{"formula": "a-SiO2 (4.1 OH/nm²)", "case": "reaction O-H* + MoF6 → O-MoF5* + HF at a full inhibitor layer of acetylacetone (enol) (bound by Hacac → C5H7O2* + H*; 0.7 per nm²), 1.45 nm² cell, gas at 10 Pa", "xc": "transition-state theory on rev-vdW-DF2//r2SCAN+rVV10", "remark": "not checked against measurements; one patch of a glass that a learned potential made; the slab has a lower form; with estimated vibrations", "Arrhenius activation energy of the reaction from the adsorbed state (400 °C) [eV]": 0.78, "log10 of the rate constant of the reaction from the adsorbed state in s⁻¹ (400 °C)": 6.6, "log10 of the reverse rate constant in s⁻¹ (400 °C)": 7.8, "Arrhenius activation energy of desorption of the gaseous product (400 °C) [eV]": 0.28, "log10 of the rate constant of desorption of the gaseous product in s⁻¹ (400 °C)": 13.0, "log10 of the reaction probability per collision (400 °C)": -5.4}
{"formula": "a-HfO2 (6.7 OH/nm²)", "case": "reaction [C4H11O3P]* + Ru(tmm)(CO)3 → [C4H11O3P]Ru(tmm)(CO)2* + CO (Ru(tmm)(CO)3 = tricarbonyl(trimethylenemethane)ruthenium) at a full inhibitor layer of butylphosphonic acid (bound by BuPO3H2 + OH* → PC4H10O3* + H2O; 3.3 per nm²), 1.19 nm² cell, gas at 10 Pa", "xc": "transition-state theory on ωB97M-V//r2SCAN+rVV10", "remark": "not checked against measurements; one patch of a glass that a learned potential made; with estimated vibrations", "Arrhenius activation energy of the reaction from the adsorbed state (250 °C) [eV]": 2.16, "log10 of the rate constant of the reaction from the adsorbed state in s⁻¹ (250 °C)": -7.6, "log10 of the reverse rate constant in s⁻¹ (250 °C)": 7.8, "Arrhenius activation energy of desorption of the gaseous product (250 °C) [eV]": 0.11, "log10 of the rate constant of desorption of the gaseous product in s⁻¹ (250 °C)": 12.8, "log10 of the reaction probability per collision (250 °C)": -20.1}